Computed values

When the gas-phase ligand exchange SiH$_2$Cl$_2$ + Si(CH$_3$)$_3$(N(CH$_3$)$_2$) → SiHCl$_2$N(CH$_3$)$_2$ + SiH(CH$_3$)$_3$ is calculated with transition-state theory with Eckart tunneling on r²SCAN-D4//ωB97X-D3(BJ) (remark: not checked against measurements; part of the path wasn't followed, so the barrier may be higher), the log10 of the rate constant in cm³ molecule⁻¹ s⁻¹ (100 °C, high-pressure limit) is -29.2, the log10 of the rate constant in cm³ molecule⁻¹ s⁻¹ (200 °C, high-pressure limit) is -26.5, the log10 of the rate constant in cm³ molecule⁻¹ s⁻¹ (300 °C, high-pressure limit) is -24.8 and the log10 of the rate constant in cm³ molecule⁻¹ s⁻¹ (400 °C, high-pressure limit) is -23.5.

We ran transition-state theory with Eckart tunneling on ωB97M-V//ωB97X-D3(BJ) on the gas-phase ligand exchange Mo((CH3)3CN)2(N(CH3)2)2 + BH3 → MoH((CH3)3CN)2(N(CH3)2) + BH2N(CH3)2 (remark: not checked against measurements; in ωB97M-V at 300 °C it's limited by collisions, so only an upper bound; overstated, as the saddle lies below the reactants) and found that its log10 of the rate constant in cm³ molecule⁻¹ s⁻¹ (100 °C, high-pressure limit) is -9.2, its log10 of the rate constant in cm³ molecule⁻¹ s⁻¹ (200 °C, high-pressure limit) is -9.2, its log10 of the rate constant in cm³ molecule⁻¹ s⁻¹ (300 °C, high-pressure limit) is -9.1 and its log10 of the rate constant in cm³ molecule⁻¹ s⁻¹ (400 °C, high-pressure limit) is -9.1.

When the gas-phase reaction Nb((CH$_3$)$_3$CN)(N(CH$_3$)$_2$)3 + SiH$_2$Cl$_2$ ⟶ Nb(SiH$_2$ClNC(CH$_3$)$_3$)(N(CH$_3$)$_2$)3Cl, an addition is calculated with transition-state theory with Eckart tunneling on r²SCAN-D4//ωB97X-D3(BJ) (remark: not checked against measurements; a far lower saddle may exist; overstated, as the saddle lies below the reactants; may be far slower at low pressure), the log10 of the rate constant in cm³ molecule⁻¹ s⁻¹ (100 °C, high-pressure limit) is -15.7, the log10 of the rate constant in cm³ molecule⁻¹ s⁻¹ (200 °C, high-pressure limit) is -15.8, the log10 of the rate constant in cm³ molecule⁻¹ s⁻¹ (300 °C, high-pressure limit) is -15.8 and the log10 of the rate constant in cm³ molecule⁻¹ s⁻¹ (400 °C, high-pressure limit) is -15.8.

When the formation of RhH(SH)Cl(PF3) from RhCl(PF3) and H2S by gas-phase oxidative addition is calculated with transition-state theory with Eckart tunneling on r²SCAN-D4//ωB97X-D3(BJ) (remark: the same calculation in ωB97M-V missed its lab check on rates; in ωB97M-V at 300 °C it's limited by collisions, so only an upper bound; part of the path wasn't followed, so the barrier may be higher; needs a change of spin, so may be far slower; another path, which needs no crossing of spins, may set the rate; overstated, as the saddle lies below the reactants; may be far slower at low pressure), the log10 of the rate constant in cm³ molecule⁻¹ s⁻¹ (100 °C, singlet path, high-pressure limit) is -9.4, the log10 of the rate constant in cm³ molecule⁻¹ s⁻¹ (200 °C, singlet path, high-pressure limit) is -9.3, the log10 of the rate constant in cm³ molecule⁻¹ s⁻¹ (300 °C, singlet path, high-pressure limit) is -9.3 and the log10 of the rate constant in cm³ molecule⁻¹ s⁻¹ (400 °C, singlet path, high-pressure limit) is -9.3.

When the gas-phase ligand exchange MoCp2Cl2 + AlCl3 → MoCpCl3 + AlCpCl2 is calculated with transition-state theory with Eckart tunneling on PW6B95-D3(BJ)//ωB97X-D3(BJ) (remark: not checked against measurements; one step's saddle wasn't found in DFT; needs a change of spin, so may be far slower; another path, which needs no crossing of spins, may set the rate; the pair may be trapped as a complex), the log10 of the rate constant in cm³ molecule⁻¹ s⁻¹ (100 °C, triplet path, high-pressure limit) is -23.3, the log10 of the rate constant in cm³ molecule⁻¹ s⁻¹ (200 °C, triplet path, high-pressure limit) is -21.5, the log10 of the rate constant in cm³ molecule⁻¹ s⁻¹ (300 °C, triplet path, high-pressure limit) is -20.3 and the log10 of the rate constant in cm³ molecule⁻¹ s⁻¹ (400 °C, triplet path, high-pressure limit) is -19.4.

We ran transition-state theory with Eckart tunneling on ωB97M-V//ωB97X-D3(BJ) on the gas-phase reaction Si(OCH3)3(CH2CH2CH3) + Si(OH)(OSiH3)3 → Si(OH)(OCH3)2(CH2CH2CH3) + Si(OCH3)(OSiH3)3 (second reactant: a molecular model of a lone silanol; surface modeled: silica) (remark: not checked against measurements; one step's saddle wasn't found in DFT) and found that its log10 of the rate constant in cm³ molecule⁻¹ s⁻¹ (100 °C, high-pressure limit) is -27.9, its log10 of the rate constant in cm³ molecule⁻¹ s⁻¹ (200 °C, high-pressure limit) is -26.0, its log10 of the rate constant in cm³ molecule⁻¹ s⁻¹ (300 °C, high-pressure limit) is -24.7 and its log10 of the rate constant in cm³ molecule⁻¹ s⁻¹ (400 °C, high-pressure limit) is -23.8.

When the gas-phase oxidative addition Ir(EtCp)(CO) + CH3CH2I → Ir(C2H5)(EtCp)I(CO) is calculated with transition-state theory with Eckart tunneling on PBE0-D3(BJ)//ωB97X-D3(BJ) (remark: the same calculation in ωB97M-V missed its lab check on rates; needs a change of spin, so may be far slower; overstated, as the saddle lies below the reactants; may be far slower at low pressure; a path in another spin may be far faster; strong spin-orbit coupling is left out; backside and radical paths weren't searched), the log10 of the rate constant in cm³ molecule⁻¹ s⁻¹ (100 °C, singlet path, high-pressure limit) is -10.9, the log10 of the rate constant in cm³ molecule⁻¹ s⁻¹ (200 °C, singlet path, high-pressure limit) is -12.1, the log10 of the rate constant in cm³ molecule⁻¹ s⁻¹ (300 °C, singlet path, high-pressure limit) is -12.8 and the log10 of the rate constant in cm³ molecule⁻¹ s⁻¹ (400 °C, singlet path, high-pressure limit) is -13.3.

When WO(OH)Cl3 + H2O → WO(OH)2Cl2 + HCl (gas-phase protonolysis) is calculated with transition-state theory with Eckart tunneling on r²SCAN-D4//ωB97X-D3(BJ) (remark: the same calculation in ωB97M-V missed its lab check on rates), the log10 of the rate constant in cm³ molecule⁻¹ s⁻¹ (100 °C, high-pressure limit) is -12.8, the log10 of the rate constant in cm³ molecule⁻¹ s⁻¹ (200 °C, high-pressure limit) is -13.0, the log10 of the rate constant in cm³ molecule⁻¹ s⁻¹ (300 °C, high-pressure limit) is -13.2 and the log10 of the rate constant in cm³ molecule⁻¹ s⁻¹ (400 °C, high-pressure limit) is -13.2.

When the gas-phase oxygen transfer Ir(EtCp)(CO) + N2O → IrO(EtCp)(CO) + N2 is calculated with transition-state theory with Eckart tunneling on r²SCAN-D4//ωB97X-D3(BJ) (remark: the same calculation in ωB97M-V missed its lab check on rates; needs a change of spin, so may be far slower; another path, which needs no crossing of spins, may set the rate; overstated, as the saddle lies below the reactants; strong spin-orbit coupling is left out; a far lower saddle may exist), the log10 of the rate constant in cm³ molecule⁻¹ s⁻¹ (100 °C, singlet path, high-pressure limit) is -10.7, the log10 of the rate constant in cm³ molecule⁻¹ s⁻¹ (200 °C, singlet path, high-pressure limit) is -11.6, the log10 of the rate constant in cm³ molecule⁻¹ s⁻¹ (300 °C, singlet path, high-pressure limit) is -12.2 and the log10 of the rate constant in cm³ molecule⁻¹ s⁻¹ (400 °C, singlet path, high-pressure limit) is -12.6.

When the gas-phase abstraction Sc(Me-amd)3 + H → Sc(CH3NC(CH3)NCH2)(Me-amd)2 + H2 (Me-amd: N,N'-dimethylacetamidinate) is calculated with transition-state theory with Eckart tunneling on ωB97M-V//ωB97X-D3(BJ) (remark: not checked against measurements), the log10 of the rate constant in cm³ molecule⁻¹ s⁻¹ (100 °C, high-pressure limit) is -12.0, the log10 of the rate constant in cm³ molecule⁻¹ s⁻¹ (200 °C, high-pressure limit) is -11.6, the log10 of the rate constant in cm³ molecule⁻¹ s⁻¹ (300 °C, high-pressure limit) is -11.4 and the log10 of the rate constant in cm³ molecule⁻¹ s⁻¹ (400 °C, high-pressure limit) is -11.2.

We ran transition-state theory with Eckart tunneling on PW6B95-D3(BJ)//ωB97X-D3(BJ) on the gas-phase protolysis MoHCp(CO)3 + HI → MoHI(CO)3 + CpH (remark: the same calculation in ωB97M-V missed its lab check on rates) and found that its log10 of the rate constant in cm³ molecule⁻¹ s⁻¹ (100 °C, high-pressure limit) is -32.2, its log10 of the rate constant in cm³ molecule⁻¹ s⁻¹ (200 °C, high-pressure limit) is -28.3, its log10 of the rate constant in cm³ molecule⁻¹ s⁻¹ (300 °C, high-pressure limit) is -25.7 and its log10 of the rate constant in cm³ molecule⁻¹ s⁻¹ (400 °C, high-pressure limit) is -23.9.

When the gas-phase protolysis TiClI3 + HCl → TiCl2I2 + HI is calculated with transition-state theory with Eckart tunneling on PBE0-D3(BJ)//ωB97X-D3(BJ) (remark: the same calculation in ωB97M-V missed its lab check on rates), the log10 of the rate constant in cm³ molecule⁻¹ s⁻¹ (100 °C, high-pressure limit) is -18.7, the log10 of the rate constant in cm³ molecule⁻¹ s⁻¹ (200 °C, high-pressure limit) is -17.4, the log10 of the rate constant in cm³ molecule⁻¹ s⁻¹ (300 °C, high-pressure limit) is -16.5 and the log10 of the rate constant in cm³ molecule⁻¹ s⁻¹ (400 °C, high-pressure limit) is -15.8.

When the gas-phase reaction Al(C$_2$H$_5$)(OH)$_2$ + H$_2$O → Al(OH)$_3$ + C$_2$H$_6$ is calculated with transition-state theory with Eckart tunneling on PW6B95-D3(BJ)//ωB97X-D3(BJ) (remark: the same calculation in ωB97M-V missed its lab check on rates), the log10 of the rate constant in cm³ molecule⁻¹ s⁻¹ (100 °C, high-pressure limit) is -13.4, the log10 of the rate constant in cm³ molecule⁻¹ s⁻¹ (200 °C, high-pressure limit) is -13.4, the log10 of the rate constant in cm³ molecule⁻¹ s⁻¹ (300 °C, high-pressure limit) is -13.3 and the log10 of the rate constant in cm³ molecule⁻¹ s⁻¹ (400 °C, high-pressure limit) is -13.2.

When the gas-phase protonolysis CpNi(NO) + HI → NiI(NO) + CpH is calculated with transition-state theory with Eckart tunneling on ωB97M-V//ωB97X-D3(BJ) (remark: this method missed its lab check on rates; spin-contaminated), the log10 of the rate constant in cm³ molecule⁻¹ s⁻¹ (100 °C, high-pressure limit) is -23.6, the log10 of the rate constant in cm³ molecule⁻¹ s⁻¹ (200 °C, high-pressure limit) is -21.1, the log10 of the rate constant in cm³ molecule⁻¹ s⁻¹ (300 °C, high-pressure limit) is -19.5 and the log10 of the rate constant in cm³ molecule⁻¹ s⁻¹ (400 °C, high-pressure limit) is -18.3.

We ran transition-state theory with Eckart tunneling on PBE0-D3(BJ)//ωB97X-D3(BJ) on the gas-phase formation of WH$_3$Br$_2$ and SiH$_3$Br from WH$_2$Br$_3$ and SiH$_4$ via ligand exchange (remark: not checked against measurements; strong spin-orbit coupling is left out) and found that its log10 of the rate constant in cm³ molecule⁻¹ s⁻¹ (100 °C, high-pressure limit) is -21.7, its log10 of the rate constant in cm³ molecule⁻¹ s⁻¹ (200 °C, high-pressure limit) is -20.1, its log10 of the rate constant in cm³ molecule⁻¹ s⁻¹ (300 °C, high-pressure limit) is -19.0 and its log10 of the rate constant in cm³ molecule⁻¹ s⁻¹ (400 °C, high-pressure limit) is -18.2.

When the gas-phase protolysis BCl2NH2 + NH3 → BCl(NH2)2 + HCl is calculated with transition-state theory with Eckart tunneling on ωB97M-V//ωB97X-D3(BJ) (remark: this method missed its lab check on rates), the log10 of the rate constant in cm³ molecule⁻¹ s⁻¹ (100 °C, high-pressure limit) is -18.5, the log10 of the rate constant in cm³ molecule⁻¹ s⁻¹ (200 °C, high-pressure limit) is -17.3, the log10 of the rate constant in cm³ molecule⁻¹ s⁻¹ (300 °C, high-pressure limit) is -16.6 and the log10 of the rate constant in cm³ molecule⁻¹ s⁻¹ (400 °C, high-pressure limit) is -16.0.

We ran transition-state theory with Eckart tunneling on PBE0-D3(BJ)//ωB97X-D3(BJ) on the protonolysis reaction MoBr$_4$ + (CH$_3$)$_3$CNH$_2$ → Mo((CH$_3$)$_3$CNH)Br$_3$ + HBr in the gas phase (remark: the same calculation in ωB97M-V missed its lab check on rates) and found that its log10 of the rate constant in cm³ molecule⁻¹ s⁻¹ (100 °C, high-pressure limit) is -19.0, its log10 of the rate constant in cm³ molecule⁻¹ s⁻¹ (200 °C, high-pressure limit) is -18.1, its log10 of the rate constant in cm³ molecule⁻¹ s⁻¹ (300 °C, high-pressure limit) is -17.5 and its log10 of the rate constant in cm³ molecule⁻¹ s⁻¹ (400 °C, high-pressure limit) is -17.1.

We ran transition-state theory with Eckart tunneling on r²SCAN-D4//ωB97X-D3(BJ) on the gas-phase protolytic ligand exchange SiH(CH$_3$)$_2$(N(CH$_3$)$_2$) + H$_2$ → SiH$_2$(CH$_3$)(N(CH$_3$)$_2$) + CH$_4$ (remark: the same calculation in ωB97M-V missed its lab check on rates) and found that its log10 of the rate constant in cm³ molecule⁻¹ s⁻¹ (100 °C, high-pressure limit) is -47.4, its log10 of the rate constant in cm³ molecule⁻¹ s⁻¹ (200 °C, high-pressure limit) is -40.3, its log10 of the rate constant in cm³ molecule⁻¹ s⁻¹ (300 °C, high-pressure limit) is -35.5 and its log10 of the rate constant in cm³ molecule⁻¹ s⁻¹ (400 °C, high-pressure limit) is -32.1.

We ran transition-state theory with Eckart tunneling on PW6B95-D3(BJ)//ωB97X-D3(BJ) on the gas-phase protolysis Nb(OH)Cl4 + H2O → Nb(OH)2Cl3 + HCl (remark: the same calculation in ωB97M-V missed its lab check on rates) and found that its log10 of the rate constant in cm³ molecule⁻¹ s⁻¹ (100 °C, high-pressure limit) is -15.5, its log10 of the rate constant in cm³ molecule⁻¹ s⁻¹ (200 °C, high-pressure limit) is -15.1, its log10 of the rate constant in cm³ molecule⁻¹ s⁻¹ (300 °C, high-pressure limit) is -14.8 and its log10 of the rate constant in cm³ molecule⁻¹ s⁻¹ (400 °C, high-pressure limit) is -14.6.

When the gas-phase protolysis TaH3Cp2 + CH3OH → TaH2(CH3O)Cp2 + H2 is calculated with transition-state theory with Eckart tunneling on r²SCAN-D4//ωB97X-D3(BJ) (remark: the same calculation in ωB97M-V missed its lab check on rates), the log10 of the rate constant in cm³ molecule⁻¹ s⁻¹ (100 °C, high-pressure limit) is -29.8, the log10 of the rate constant in cm³ molecule⁻¹ s⁻¹ (200 °C, high-pressure limit) is -26.5, the log10 of the rate constant in cm³ molecule⁻¹ s⁻¹ (300 °C, high-pressure limit) is -24.3 and the log10 of the rate constant in cm³ molecule⁻¹ s⁻¹ (400 °C, high-pressure limit) is -22.8.

When gas-phase abstraction from Al(CH$_3$)$_2$Cl by atomic fluorine to form Al(CH$_2$)(CH$_3$)Cl and HF is calculated with transition-state theory with Eckart tunneling on CCSD(T)//ωB97X-D3(BJ) (remark: this method's rates of abstraction were about tenfold off measurements; in ωB97M-V at 300 °C it's limited by collisions, so only an upper bound; overstated, as the saddle lies below the reactants; the pair may be trapped as a complex), the log10 of the rate constant in cm³ molecule⁻¹ s⁻¹ (100 °C, high-pressure limit) is -9.3, the log10 of the rate constant in cm³ molecule⁻¹ s⁻¹ (200 °C, high-pressure limit) is -9.2, the log10 of the rate constant in cm³ molecule⁻¹ s⁻¹ (300 °C, high-pressure limit) is -9.2 and the log10 of the rate constant in cm³ molecule⁻¹ s⁻¹ (400 °C, high-pressure limit) is -9.1.

We ran transition-state theory with Eckart tunneling on r²SCAN-D4//ωB97X-D3(BJ) on the gas-phase protolysis Ni(CH2CHCH2)2 + PH3 → Ni(CH2CHCH2)(PH2) + CH3CHCH2 (remark: the same calculation in ωB97M-V missed its lab check on rates) and found that its log10 of the rate constant in cm³ molecule⁻¹ s⁻¹ (100 °C, high-pressure limit) is -22.1, its log10 of the rate constant in cm³ molecule⁻¹ s⁻¹ (200 °C, high-pressure limit) is -20.2, its log10 of the rate constant in cm³ molecule⁻¹ s⁻¹ (300 °C, high-pressure limit) is -18.9 and its log10 of the rate constant in cm³ molecule⁻¹ s⁻¹ (400 °C, high-pressure limit) is -18.0.

When the gas-phase formation of WH(O)F$_3$ and SiHCl$_2$F from WOF$_4$ and SiH$_2$Cl$_2$ via ligand exchange is calculated with transition-state theory with Eckart tunneling on PW6B95-D3(BJ)//ωB97X-D3(BJ) (ωB97X-V for some structures) (remark: not checked against measurements), the log10 of the rate constant in cm³ molecule⁻¹ s⁻¹ (100 °C, high-pressure limit) is -24.7, the log10 of the rate constant in cm³ molecule⁻¹ s⁻¹ (200 °C, high-pressure limit) is -22.6, the log10 of the rate constant in cm³ molecule⁻¹ s⁻¹ (300 °C, high-pressure limit) is -21.2 and the log10 of the rate constant in cm³ molecule⁻¹ s⁻¹ (400 °C, high-pressure limit) is -20.2.

When the gas-phase formation of MoO$_2$ClI and SiCl$_3$I from MoO$_2$I$_2$ and SiCl$_4$ via ligand exchange is calculated with transition-state theory with Eckart tunneling on ωB97M-V//ωB97X-D3(BJ) (remark: not checked against measurements), the log10 of the rate constant in cm³ molecule⁻¹ s⁻¹ (100 °C, high-pressure limit) is -33.7, the log10 of the rate constant in cm³ molecule⁻¹ s⁻¹ (200 °C, high-pressure limit) is -29.7, the log10 of the rate constant in cm³ molecule⁻¹ s⁻¹ (300 °C, high-pressure limit) is -27.2 and the log10 of the rate constant in cm³ molecule⁻¹ s⁻¹ (400 °C, high-pressure limit) is -25.3.